DFT results

r2SCAN predicts that EuZnGe [P63/mmc] has a calculated band gap E_g of 0.00 eV.
PBE0 predicts that HfMoSb4 [Cm] has a calculated band gap E_g of 0.10 eV.
DD-r²SCANH with spin-orbit coupling predicts that PbGa4O7 [Pmn21] has a calculated band gap E_g of 5.57 eV.
HSE06 predicts that rock-salt cesium fluoride [Fm-3m] has a calculated band gap E_g of 7.38 eV. Experimentally, it has a band gap of 10.0 eV.
HSE06 predicts that ScGaTe3 [Cmc21] has a calculated band gap E_g of 0.91 eV.
r²SCAN+U gives K3FeAs2O6 [P-3m1] a calculated band gap E_g of 1.80 eV.
HSE06 gives calcium azide [Fddd] a calculated band gap E_g of 4.77 eV.
r2SCAN predicts that aluminum monosulfide [R3m] has a calculated band gap E_g of 1.96 eV.
GW (G₀W₀@HSE06) predicts that Y2Si3O9 [P63/mcm] has a calculated band gap E_g of 8.05 eV.
HSE06 predicts that Li3CuV4O12 [C2] has a calculated band gap E_g of 2.07 eV.
HSE06 predicts that LiMgAs [P4/nmm] has a calculated band gap E_g of 1.89 eV.
HSE06 predicts that ordered In0.5Ga0.5As0.5P0.5 [R3m] has a calculated band gap E_g of 0.66 eV.
r2SCAN predicts that cesium selenide [Pnma] has a calculated band gap E_g of 2.44 eV.
r²SCAN+U predicts that LiCr2Mo3O12 [P-1] has a calculated band gap E_g of 0.24 eV.
HSE06 with spin-orbit coupling predicts that MgPd3P2 [C2/m] has a calculated band gap E_g of 0.00 eV.
r²SCAN+rVV10 predicts that Ag2BeSnS4 [I-4] has a calculated band gap E_g of 1.40 eV.
PBEsol gives A15 Ti3Ir a calculated band gap E_g of 0.00 eV. Experiment gives Ti3Ir (Pm-3n) a band gap of 0 eV (A15, a metal, no gap).
r2SCAN predicts that NiFeO(PO4) [Pnma] has a calculated band gap E_g of 1.48 eV.
HSE06 gives Sm3Rh2Ge3 [Cmcm] (remark: 4f levels left out) a calculated band gap E_g of 0.00 eV.
HSE06 predicts that LiSnCl3 [R3c] has a calculated band gap E_g of 4.71 eV.
r2SCAN gives NiIrO4 [Cmmm] a calculated band gap E_g of 0.00 eV.
HSE06 predicts that cubic thallium(III) oxide has a calculated band gap E_g of 0.22 eV. In the lab, it shows a band gap of 1.4 eV (degenerate n-type).
HSE06 predicts that gallium(III) sulfide [R-3c] has a calculated band gap E_g of 1.58 eV. Experiment gives Ga2S3 (α) a band gap of 3.42 eV (77 K, transmission and reflectivity).
r2SCAN gives Sr3GaN3 [P63/m] a calculated band gap E_g of 0.90 eV.
r2SCAN predicts that CaScSb [P4/nmm] has a calculated band gap E_g of 0.00 eV.
r²SCAN+rVV10 gives LaNiSn3 [Cmmm] a calculated band gap E_g of 0.00 eV.
r2SCAN predicts that ErNiO3 [Pnma] (remark: 4f levels left out) has a calculated band gap E_g of 0.23 eV.
G0W0 with spin-orbit coupling gives ordered Hg0.4Cd0.4Zn0.2Te [I-4m2] a calculated band gap E_g of 0.65 eV.
HSE06 gives SbAsS3 [Pnma] a calculated band gap E_g of 1.90 eV. When SbAsS3 (amorphous) is measured, the optical gap is 1.93 eV (film, 298 K, indirect allowed Tauc fit, as-prepared, optical transmission).
HSE06 gives pyrophanite (manganese titanate) a calculated band gap E_g of 3.70 eV.
HSE06 gives BaSrYWO6 [P-1] a calculated band gap E_g of 0.44 eV.
DD-r²SCANH predicts that magnesium aluminate [Cmcm] has a calculated band gap E_g of 9.21 eV.